Simulation summary

| crystal | method | remark | result |
|---|---|---|---|
| 1L-GaSe/Rh(110) | r2SCAN+rVV10 with HSE06 band edges | this method failed a lab check: a barrier's change between two contacts, against spectra | n-type SBH 1.007 eV; p-type SBH 1.981 eV |
| TiPt₃/SiGe(100) Schottky contact | r2SCAN with HSE06 band edges | this method failed its lab check | n-type SBH 0.64 eV; p-type SBH 0.40 eV |
| Cu(001) on top of In₂O₃(112̄0) (corundum type) | r2SCAN+rVV10 with HSE06 band edges | - | n-type SBH -0.47 eV |
| ZrC on Ge(001) | r2SCAN with HSE06 band edges | this method failed its lab check | n-type SBH 0.36 eV; p-type SBH 0.29 eV |